Sn3SO6 [P21/m] by DFT (LDA) → volume 14.6 Å³/atom